DFT results

InZrF₇ in #4; r2SCAN+rVV10; magnetization M 0.0 μ_B/atom
CsTaV₂O₈ in #11; DFT (r2SCAN); magnetization M 0.0 μ_B/atom